Calculated properties

Crystal & Space group & Theory & Result \\
\hline
Y4ZnP4O & P-43m & SevenNet-0 (machine-learned potential) & volume 20.7 Å³/atom \\
trigonal SnGe2Se3 & P3m1, No. 156 & LDA & formation energy -0.27 eV/atom \\
orthorhombic PdCo5 & Amm2, No. 38 & PBEsol & volume 11.2 Å³/atom \\
tetragonal Al4P3As & I-42m, No. 121 & WC & theoretical band gap 1.28 eV \\